crystal & space group & case & functional & remark & result \\
\hline
α-quartz SiO2 & P3221 & P on Si's site next to interstitial H, net spin 1 μB at charge -1 and 0 μB at charge -2, in a metastable form at charge -2 & DFT-r2SCAN & one charge is never the lowest (negative U); the pair isn't bound at some charges; such energies were too low in their lab check & vertical absorption energy for exciting an electron from the defect at charge -2 to the conduction band 2.42 eV; E$_{em}$ for hole capture at q = -2 (vertical, if radiative) 4.19 eV \\
cubic In$_2$O$_3$ & - & nearest-neighbor N$_\text{O}$–v$_\text{In}$ pair, In sublattice position coordinated by 6 O atoms, mean separation 2.19 Å, total spin magnetization 0 μB (charge state +2), 1 μB (charge state +1) & HISS & it has rearranged away from the named sites; one charge is never the lowest (negative U); such values missed their lab check & vertical absorption energy for exciting an electron from the defect at charge +1 to the conduction band 2.40 eV \\